Si0.5Ge0.5(100)-(2×1), with one F on each dimer atom, etch step (*Si)2GeF2 + H(g) → (*Si)GeHF2 + *Si• (H• breaking the Ge-Si back bond, from the Ge side; once the site has reacted with 1 F2), four-coordinate germanium site, initial bond distances 1.72 and 1.77 Å to fluorine, 2.39 and 2.40 Å to silicon, 1.22 nm² cell; rev-vdW-DF2//r²SCAN+rVV10 (remark: not checked against measurements; one random arrangement of the alloy); reaction energy relative to the separated reactants -1.29 eV
bond scission of adsorbed CH2C(CH)OH that gives CH2C(CH)O* and H* on rhodium (111); optB88-vdW//rev-vdW-DF2 (remark: not checked against measurements); ΔE of reaction with adsorbates at infinite separation 0.15 eV
MoO(NH3)(OH)* → MoO(NH3)* + OH* on the Mo/N-terminated β-Mo2N(001) surface; RPBE//rev-vdW-DF2 (remark: this method puts whole depositions too far uphill); ΔE of reaction with adsorbates at infinite separation 1.00 eV
otherwise uncovered (10-10) surface of GaN, reaction CH3* + H* → CH4(g) (recombinative desorption) at two top atoms that surface each other across a trough (Ga-CH3 and N-H), slab model with a 1.32 nm² lateral cell; ωB97M-V//r²SCAN+rVV10 (remark: not checked against measurements); reaction energy ΔEr to the isolated products 1.18 eV; ΔE_rxn (adsorbed products, before desorption) 0.90 eV; desorption energy of the gas-phase product 0.28 eV
OH-terminated amorphous InGaZnO4 (6.9 OH nm⁻²), reaction Ru(tmm)(CO)3 → Ru(tmm)(CO)2* + CO (Ru(tmm)(CO)3 = tricarbonyl(trimethylenemethane)ruthenium) at a full inhibitor layer of butanethiol (bound by BuSH + OH* → C4H9S* + H2O; 5.2 per nm²), less one molecule per cell,, 1.16 nm² of surface per supercell; rev-vdW-DF2//r²SCAN+rVV10 (remark: not checked against measurements; one patch of a glass that a learned potential made; the slab has a lower form); reaction energy to the adsorbed products, relative to the separated reactants 2.46 eV; overall energy change of reaction from isolated reactants to isolated products 2.47 eV
CHCHCH* dissociation into C2H2* and CH* on the Al/Rh-terminated RhAl(110) surface; optB88-vdW//rev-vdW-DF2 (remark: not checked against measurements); ΔE of reaction with adsorbates at infinite separation 0.13 eV
the reaction CHC* → C2* + H* on Al-terminated RuAl(100); rev-vdW-DF2 (remark: not checked against measurements); ΔE of reaction with adsorbates at infinite separation 0.29 eV
bare ruthenium(0001), reaction MoCl5 → MoCl5* (between the inhibitors) at a full inhibitor layer of butanal (bound by butanal → C4H7O* + ½ H2; 3.8 per nm²), 1.57 nm² of surface per supercell; optB88-vdW//r²SCAN+rVV10 (remark: not checked against measurements); reaction energy to the adsorbed products, relative to the separated reactants -1.97 eV
Ti(CH3)Cl(ads) → TiCl(ads) + CH3(ads) on C54-phase TiSi2(111) with Si termination; RPBE//rev-vdW-DF2 (remark: this method puts whole depositions too far uphill); ΔE of reaction with adsorbates at infinite separation -0.45 eV
*CHNH → *HCN + *H on theta-CuAl2(001) (Al-terminated); RPBE//rev-vdW-DF2 (remark: not checked against measurements; the surface itself rearranges); ΔE of reaction with adsorbates at infinite separation 0.63 eV
OH-terminated amorphous Al2O3 (7.2 OH nm⁻²), reaction C6H5S* + H* → PhSH at a full inhibitor layer of benzenethiol (bound by PhSH + OH* → C6H5S* + H2O; 2.7 per nm²), 1.11 nm² of surface per supercell; rev-vdW-DF2//r²SCAN+rVV10 (remark: r2SCAN+rVV10 missed its lab check on layers' densities and losses; one patch of a glass that a learned potential made; other bonds change too; the reference surface relaxed to a lower form; the slab has a lower form); ΔE_rxn (separated products) 0.52 eV; E_des of the gaseous product 0.69 eV
splitting of an adsorbed NHNH molecule into 2 NH adspecies on W(110); RPBE//rev-vdW-DF2 (remark: not checked against measurements); ΔE of reaction with adsorbates at infinite separation -2.53 eV
Si(111), with one H on each top Si atom, etch step F2(g) → F (on a further H) + F (on a further Si), with the surface's Si-H parted, which frees HF (the first reaction of F2 near the Si-H end group's bond of (*Si)3SiH), 1.15 nm² cell; rev-vdW-DF2//r²SCAN+rVV10 (remark: not checked against measurements); reaction energy relative to the separated reactants -6.53 eV
the reaction BN* → B* + N* on Ni/Si-terminated NiSi(111); r²SCAN+rVV10//rev-vdW-DF2 (remark: not checked against measurements); ΔE of reaction with adsorbates at infinite separation 0.39 eV
amorphous SiO2 with a methylated surface, used as a model of SiOCH, having 2.8 Si-CH3 and 1.4 OH per square nanometer, reaction OH* + FC6H4NH2 → C6H5FN* + H2O, 1.45 nm² of surface per supercell; rev-vdW-DF2//r²SCAN+rVV10 (remark: not checked against measurements; one patch of a glass that a learned potential made; the slab may have a lower form); reaction energy to the adsorbed products, relative to the separated reactants -0.17 eV; overall energy change of reaction from isolated reactants to isolated products 0.20 eV; E_des of the gaseous product 0.37 eV
bare Mo(110), reaction Ru(tmm)(CO)3 → C7H5O3Ru* + H* (by C-H scission; Ru(tmm)(CO)3 = tricarbonyl(trimethylenemethane)ruthenium) at a full inhibitor layer of 3-hexyne (bound by hexyne → C6H9* + ½ H2; 3.3 per nm²), less one molecule per cell,, 1.54 nm² cell; optB88-vdW//r²SCAN+rVV10 (remark: not checked against measurements); reaction energy to the adsorbed products, relative to the separated reactants -1.30 eV
the reaction NO* → N* + O* on Cu(111); RPBE//rev-vdW-DF2 (remark: not checked against measurements); ΔE of reaction with adsorbates at infinite separation 0.19 eV
bond scission of adsorbed CH2CHCH2 that gives CH2CHCH* and H* on iridium (211); rev-vdW-DF2 (remark: not checked against measurements); ΔE of reaction with adsorbates at infinite separation -0.09 eV
pristine monoclinic HfO2(-111), etch step F2(g) → F (on 1 Hf) + F (on 2 Hf) (F2 breaking its F-F bond), periodic surface cell, 1.31 nm² in area; rev-vdW-DF2//r²SCAN+rVV10 (remark: not checked against measurements; other bonds change too); reaction energy relative to the separated reactants -3.18 eV
CH3CCH_ads → CH3CC_ads + H_ads on silicon-terminated Mo3Si(110); rev-vdW-DF2 (remark: not checked against measurements); ΔE of reaction with adsorbates at infinite separation 0.60 eV
CH3CHC(ads) → CH2CHC(ads) + H(ads) on CoSi(100) with mixed Co/Si termination; RPBE//rev-vdW-DF2 (remark: not checked against measurements); ΔE of reaction with adsorbates at infinite separation 0.38 eV
OH-terminated amorphous TiO2 (4.1 OH nm⁻²), reaction MoCl5 → MoCl4* + Cl* at a full inhibitor layer of butanethiol (bound by BuSH + OH* → C4H9S* + H2O; 2.7 per nm²), 1.46 nm² of surface per supercell; HSE06-D3(BJ)//r²SCAN+rVV10 (remark: not checked against measurements; one patch of a glass that a learned potential made); reaction energy to the adsorbed products, relative to the separated reactants -1.14 eV
the reaction SiF2I2* → SiF2I* + I* on Ni-terminated δ-Ni2Si(100) (axes b < a < c); RPBE//rev-vdW-DF2 (remark: not checked against measurements; a bond is so stretched that an adsorbate may be little more than its pieces); ΔE of reaction with adsorbates at infinite separation -1.69 eV
amorphous-phase GeS2, reaction S-S + HF → S-F + H-S of one molecule with one S-S bond, at one 2.05 Å bond picked for a low transition state and as typical, with the attacked S bonded to 1 S and 1 Ge, and the leaving S to 1 S and 1 Ge at an angle of 100° to the bond; r²SCAN+rVV10 (remark: this method missed its lab check on reaction energies; a learned potential made the glass); ΔE_rxn (vs. free molecule + empty glass, negative = favourable) 1.22 eV
disordered RuO2 layer on Ru(0001), with 3.8 OH per nm² (a model of ruthenium's native oxide), reaction MoCl5 → MoCl4* + Cl*, 1.57 nm² cell; rev-vdW-DF2//r²SCAN+rVV10 (remark: not checked against measurements; its electronic state is in doubt; one patch of a glass that a learned potential made; other bonds change too); reaction energy to the adsorbed products, relative to the separated reactants -2.17 eV
H-covered Si0.75Ge0.25(001)-2×1, strained to the lattice of Si (−1.0%), reaction BH3(g) + H* → BH2* + H2(g) (exchange with a surface group; the two bonds swap partners) at a surface Si atom, 2.36 nm² cell; rev-vdW-DF2//r²SCAN+rVV10 (remark: not checked against measurements; one random arrangement of the alloy; other bonds change too); reaction energy after desorption of the gaseous product, relative to the separated reactants -0.24 eV
the reaction CNH2* → NH2* + C* on Ni(111); RPBE//rev-vdW-DF2 (remark: not checked against measurements); ΔE of reaction with adsorbates at infinite separation 0.86 eV
reaction of adsorbed CpTiCl3 with adsorbed AlH(CH3)2 to give adsorbed CpTiCl2 and AlH(CH3)2Cl on Al3Ti(110) with Al termination; r²SCAN+rVV10//rev-vdW-DF2 (remark: this method puts whole depositions too far uphill; may include the slab's own magnetism); ΔE of reaction with adsorbates at infinite separation -0.99 eV
Pt(CH2)* → Pt* + CH2* on the Si-terminated PtSi(011) surface (b < a < c); RPBE//rev-vdW-DF2 (remark: this method puts whole depositions too far uphill); ΔE of reaction with adsorbates at infinite separation 0.37 eV
the reaction IrCl(CO)* → IrCl* + CO* on Al/Ir-terminated IrAl(110); RPBE//rev-vdW-DF2 (remark: this method puts whole depositions too far uphill); ΔE of reaction with adsorbates at infinite separation -0.20 eV
AlH3I* dissociation to AlH2I* + H* on the (110) face of the γ phase of TiAl, Al-terminated; optB88-vdW//rev-vdW-DF2 (remark: this method puts whole depositions too far uphill; a bond is so stretched that an adsorbate may be little more than its pieces); ΔE of reaction with adsorbates at infinite separation -0.26 eV
bare TiN(100) slab, reaction Mo(cht)(CO)3 → C10H7MoO3* + H* (by C-H scission, on the surface's metal atoms; Mo(cht)(CO)3 = tricarbonyl(cycloheptatriene)molybdenum), 1.16 nm² of surface per supercell; rev-vdW-DF2//r²SCAN+rVV10 (remark: not checked against measurements); reaction energy to the adsorbed products, relative to the separated reactants -0.55 eV